DFT results

Si0.5Ge0.5(100)(2×1) with one F per dimer atom, etch step F(g) → F (on the site's own Si), with the surface's Ge-Si (the named bond) parted (the first reaction of F• near the Si-Ge dimer bond of (*Ge)2(*GeF)SiF), initial bond lengths at one Si site: Si–F 1.59 Å, Si–Ge 2.38, 2.39, 2.46 Å, cell area 1.22 nm² by r2SCAN+rVV10 (remark: this method missed its lab check on barriers; a barrierless path may exist; a lower path may exist; another bond may react more easily; its electronic state is in doubt; one random arrangement of the alloy; semilocal DFT tends to lower or remove radicals' barriers; the etchant has already bound at the start; the saddle covers only part of the step; the saddle may be that of another motion) => reverse barrier 1.88 eV
SiO2 on (110) silicon, Si dangling bond (backed by three Si, a centre of the Pb family) near the interface, 0.7 Å into the Si from interface 2, total charge 0, reaction: Si• + HF → Si-F + H by HSE06 (remark: one path at one site in one model; the released atom ends up bonded, not free; an end point may not be fully relaxed; more than one step, with one saddle converged; not checked against measurements) => reverse barrier 1.01 eV